Crystal; Symmetry; System; Functional; Remark; Result
Mo(HCl)(NH2)Cl* dissociation to Mo(NH2)Cl* + HCl* on β-Mo2N(001) (Mo/N termination); -; -; harmonic transition-state theory on r2SCAN+rVV10//rev-vdW-DF2; "the same calculation in rev-vdW-DF2 missed its lab check on barriers; only an estimate, as no saddle converged"; "log10 of the forward rate constant in s⁻¹ (200 °C) 11.2; log10 of the forward rate constant in s⁻¹ (300 °C) 11.4; log10 of the forward rate constant in s⁻¹ (400 °C) 11.6"
Sn on W's site beside a vacancy of S in free-standing monolayer 2H-WS2; -; -; HSE06; such values missed their lab check; "transition level above valence band (+1/0) 0.19 eV; transition level below conduction band (+1/0) 2.17 eV; transition level relative to the vacuum level (+1/0) -5.93 eV; transition level above valence band (0/-1) 1.16 eV; transition level below conduction band (0/-1) 1.20 eV; transition level relative to the vacuum level (0/-1) -4.95 eV"
wurtzite AlN with Hf on 8.33% of the cation sites and C on 8.33% of the anion sites; -; 0 GPa, Al44Hf4C4N44 quasirandom supercell, single configuration; PBEsol; not checked against measurements; "lattice constant a 3.182 Å; lattice constant c 4.945 Å"
Zr5Sn4; P63/mcm; r2SCAN structure; PBEsol; -; "ballistic conductance per area (across the (0001) plane) 0.412 ×10¹⁵ S/m²; ballistic conductance per area (across the (10-10) plane) 0.233 ×10¹⁵ S/m²; ballistic conductance per area (across the (11-20) plane) 0.236 ×10¹⁵ S/m²; ballistic conductance per area (across the (10-11) plane) 0.372 ×10¹⁵ S/m²"
amorphous In-Ga-Zn oxide (In:Ga:Zn = 1:1:4); -; In atom (bonded to 5 O at 2.10 to 2.27 Å), defect-free, quenched sample 3; HSE06 on r2SCAN geometries; "such values missed their lab check, which had only other elements; a learned potential made the glass"; quadrupole coupling C_Q of ¹¹⁵In -111 MHz
V_O defect in amorphous In-Ga-Zn oxide, In/Ga/Zn = 1/3/2; -; 168-atom cell, configuration 2; r2SCAN; "a learned potential made the glass; not checked against measurements"; long-range migration barrier from the deepest site (charge +2) 1.87 eV
non-crystalline InGaZnO4; -; "O atom (bonded to 1 In, 2 Ga and 1 Zn; 3.18 Å from the defect) at an O vacancy holding one H (charge -1; as H on metal; the missing O was bonded to 1 In and 3 Ga; nearest metals Ga at 2.0 Å, Ga at 2.2 Å, Ga at 2.5 Å, In at 2.5 Å and In at 2.9 Å)"; LAK on r2SCAN geometries; "such values missed their lab check; a learned potential made the glass; metals trap two of the electrons, and in HSE06 such forms are almost never as stable as charge +1"; quadrupole coupling C_Q of ¹⁷O -1.77 MHz
saddle point for the gas-phase ScBr3 + Si2H6 → Sc(SiH3)Br2 + SiH3Br silylation reaction; -; on the S = 0 spin surface; ωB97X-D3(BJ); -; "Sc-Br distance (breaking bond) 2.58 Å; Sc-Br Mayer bond order (breaking bond) 0.57; Si-Si distance (breaking bond) 2.68 Å; Si-Si Mayer bond order (breaking bond) 0.49; Sc-Si distance (forming bond) 2.59 Å; Sc-Si Mayer bond order (forming bond) 0.65"
MoO2(CH3)Br* → MoO2Br* + CH3* on Mo(111); -; -; RPBE//rev-vdW-DF2; -; activation barrier from the adsorbed reactant 0.02 eV
C in place of one Ti atom 4.2 Å below the Al-terminated γ-TiAl(110) surface; -; indices of the four-atom cell, C relaxes off the site; r2SCAN+rVV10 on rescaled rev-vdW-DF2 geometries; "the same calculation in rev-vdW-DF2 missed its lab check on pure metals; the slab may have a lower magnetic state"; substitution energy (C taken from gaseous CH4 minus 2 H2, Ti returned to solid Ti) 2.83 eV
clean Co(0001) surface; -; etch step CHF3(g) → CHF2 (on 2 Co) + F (on 3 Co) (CHF3 breaking its C-F bond), cell area 0.84 nm²; r2SCAN+rVV10; not checked against measurements; "adsorption energy before reaction (negative if bound) -0.24 eV; reaction energy (from the separated reactants to the product) -0.74 eV"
GeH4 adsorbed on the clean MgO(100) surface; -; molecular adsorbate, areal density 0.71 nm⁻²; r2SCAN+rVV10; -; "shortest nonbonded distance from adsorbate H to surface Mg 2.53 Å; largest change in Ge-H bond length on adsorption 0.007 Å"